DFT results

When an N atom (bonded to 2 C and Si) of intact adsorbed SiH3(NiPr2) on Mo(110)-(2×1) with 0.5 ML of O in threefold hollow sites (adsorbed at a surface density of 0.89 × 10¹⁴ per cm²) is calculated with PBEsol ΔSCF on r2SCAN+rVV10 geometries (remark: its lab check passed, but had no case like this; at best metastable, as a reacted form is lower; the hole is probably overscreened in this small cell), the core-level N 1s binding energy (from the Fermi level, calibrated to one measured line) is 398.38 eV.